zircon-type yttrium orthoarsenate by DD-RSH-CAM with spin-orbit coupling => calculated energy gap 8.2 eV
Zn₂ScAlSe₅ [#160] by DFT-HSE06 => calculated energy gap 0.9 eV
CoAl(B₃O₇)(OH) [#33] by DFT-r2SCAN => calculated energy gap 1.6 eV
BaWC₂ [#8] by r²SCAN+rVV10 => calculated energy gap 0.0 eV
PbY₂ZrO₆ [#5] by DFT-HSE06 => calculated energy gap 3.7 eV
CuTiTeO5 [P21/c] by r²SCAN+rVV10 => calculated energy gap 1.1 eV
K2Pt3TiCl12 [P-1] by DFT-HSE06 => calculated energy gap 2.6 eV
NaCoTaS₃ [#156] by DFT-r2SCAN => calculated energy gap 0.2 eV
Co₂GaTaS₆ [#164] by r²SCAN+rVV10 => calculated energy gap 0.0 eV
ScMgCCl [#186] by DFT-HSE06 => calculated energy gap 3.1 eV
TlRuO₃ [#163] by DFT-HSE06 => calculated energy gap 1.2 eV
Y3GeTaCl5 [P21/m] by r²SCAN+rVV10 => calculated energy gap 0.0 eV
Cs₂Hg₃Sn₂ [#199] by DFT-HSE06 => calculated energy gap 0.3 eV
HfTi₄Mn₂ [#166] by DFT-r2SCAN => calculated energy gap 0.0 eV
IrZn₂Sb [#31] by r²SCAN+rVV10 => calculated energy gap 0.0 eV
Cu₄Ti₃O₈ [#13] by DFT-r2SCAN => calculated energy gap 1.2 eV